DFT results

| Crystal | Symmetry | System | Functional | Result |
|---|---|---|---|---|
| GaAlN2 | I-42d | temperature: 300 | r2SCAN | lattice thermal conductivity in its best direction at 300 K by the Boltzmann equation in r2SCAN 106.50 W/(m K); mean lattice thermal conductivity with one isotope of each element at 300 K by the Boltzmann equation in r2SCAN 106.11 W/(m K); share of the heat-carrying phonons' scattering that is by four-phonon collisions at 300 K by the Boltzmann equation in r2SCAN 1.8 %; free path beyond which half of the heat is carried at 300 K by the Boltzmann equation in r2SCAN 416.2 nm; lattice thermal conductivity along a at 300 K by the Boltzmann equation in r2SCAN 98.31 W/(m K); lattice thermal conductivity along b at 300 K by the Boltzmann equation in r2SCAN 98.31 W/(m K) |
| LiLuPt3Be13 | P3m1 | temperature: 300 | r2SCAN | lattice thermal conductivity in its best direction at 300 K by the Boltzmann equation in r2SCAN 6.61 W/(m K); mean lattice thermal conductivity with one isotope of each element at 300 K by the Boltzmann equation in r2SCAN 5.82 W/(m K); share of the heat-carrying phonons' scattering that is by four-phonon collisions at 300 K by the Boltzmann equation in r2SCAN 4.6 %; free path beyond which half of the heat is carried at 300 K by the Boltzmann equation in r2SCAN 63.7 nm; lattice thermal conductivity along a at 300 K by the Boltzmann equation in r2SCAN 6.61 W/(m K); lattice thermal conductivity along b at 300 K by the Boltzmann equation in r2SCAN 6.61 W/(m K) |
| Al5C3N | P63/mmc | - | r2SCAN | lattice thermal conductivity in its best direction at 300 K by the Boltzmann equation in r2SCAN 16.07 W/(m K) |
| Ba6HfO8 | Fm-3m | - | r2SCAN | lattice thermal conductivity in its best direction at 300 K by the Boltzmann equation in r2SCAN 1.84 W/(m K) |